{"compound": "gaseous CH2=C=CH2", "system": "name: allene", "method": "binary-encounter-Bethe (BEB) theory on Hartree-Fock orbitals with an ωB97M-V threshold", "remark": "not checked against measurements", "electron-impact ionization rate constant (Maxwellian EEDF, Te = 2 eV) [m³/s]": 2.4e-16, "electron-impact ionization rate constant (Maxwellian EEDF, Te = 3 eV) [m³/s]": 1.8e-15, "electron-impact ionization rate constant (Maxwellian EEDF, Te = 5 eV) [m³/s]": 1e-14, "electron-impact ionization rate constant (Maxwellian EEDF, Te = 10 eV) [m³/s]": 5.1e-14}
{"compound": "gaseous Mo(NtBu)H", "system": "name: (tert-butylimido)hydridomolybdenum", "method": "binary-encounter-Bethe (BEB) theory on Hartree-Fock orbitals with an ωB97M-V threshold", "remark": "not checked against measurements; Hartree-Fock's electronic state may differ from DFT's", "electron-impact ionization rate constant (Maxwellian EEDF, Te = 2 eV) [m³/s]": 7e-16, "electron-impact ionization rate constant (Maxwellian EEDF, Te = 3 eV) [m³/s]": 4.6e-15, "electron-impact ionization rate constant (Maxwellian EEDF, Te = 5 eV) [m³/s]": 2.6e-14, "electron-impact ionization rate constant (Maxwellian EEDF, Te = 10 eV) [m³/s]": 1.3e-13}